compound	system	theory	remark	height of the mobile cation above the layer's middle [Å]
CuInP2Se6 monolayer isostructural with monolayer CuInP2S6	-1% isotropic in-plane strain, structural relaxation from a polar state, polarization directed upward	r2SCAN+rVV10	this method missed its lab check	1.298
a CuInP2S6-type monolayer of CuGaP2S6	relaxed from a polar start, dipole pointing up	r2SCAN	the same calculation in r2SCAN+rVV10 missed its lab check; another form is lower than the polar one	1.360